With DD-RSH-CAM, we obtain for Mnᵢ in luzonite Ga₀.₇₅Al₀.₂₅As (an ordered alloy) a Mn–As nearest-neighbour bond length for charge +2 of 2.54 Å, a Mn–As nearest-neighbour bond length for charge +1 of 2.53 Å and a Mn–As nearest-neighbour bond length for charge 0 of 2.54 Å.